First-principles data

| Crystal | System | Functional | Remark | Bader charge of the reacting Si atom at the transition state [e] | Bader charge of the reacting O atom at the transition state [e] | Bader charge of the reacting Mo atom at the transition state [e] | Bader charge of the reacting F atom at the transition state [e] |
|---|---|---|---|---|---|---|---|
| a-Si₃N₄ slab terminated by NH₂ (4.3 nm⁻²) and NH (4.3 nm⁻²) | reaction [C2H3O2]* + MoF6 → F* + [C2H3O2]MoF5 at a full inhibitor layer of acetic acid (bound by AcOH + NH2* → C2H3O2* + NH3; 4.3 per nm²), less one molecule per cell,, 1.16 nm² periodic slab model | r2SCAN+rVV10 | an unconfirmed saddle; one patch of a glass that a learned potential made; the slab has a lower form | 3.27 | -1.21 | 2.98 | -0.87 |